Task: estimate the r2SCAN with the RPA's correction result for a neutral Al vacancy in CrB-type ZrAl in Cmcm, #63.
Answer: energy of a vacancy of the most electronegative element with the RPA's correction 2.90 eV

Q: What does r2SCAN with the RPA's correction give for a neutral B vacancy in Ti₂TaB₆ in P6/mmm, #191?
A: The energy of a vacancy of the most electronegative element with the RPA's correction is 1.61 eV.

Q: What does r2SCAN with the RPA's correction give for a neutral Cl vacancy in CaMg₂Cl₆ in P3̄1m, #162?
A: The energy of a vacancy of the most electronegative element with the RPA's correction is 5.12 eV.

Q: What does r2SCAN with the RPA's correction give for a neutral Li vacancy in Na₇Li in Fm3̄m, #225?
A: The energy of a vacancy of the most electronegative element with the RPA's correction is 0.41 eV.

Task: estimate the r2SCAN with the RPA's correction result for a neutral O vacancy in CdZn₃O₄ in P4̄3m, #215.
Answer: energy of a vacancy of the most electronegative element with the RPA's correction 3.60 eV

Task: estimate the r2SCAN with the RPA's correction result for a neutral Al vacancy in BaAl₄ in I4/mmm, #139.
Answer: energy of a vacancy of the most electronegative element with the RPA's correction 1.41 eV

Q: What does r2SCAN+rVV10 with the RPA's correction give for a neutral Te vacancy in WTe₂ in R3m, #160?
A: The energy of a vacancy of the most electronegative element with the RPA's correction is 2.79 eV.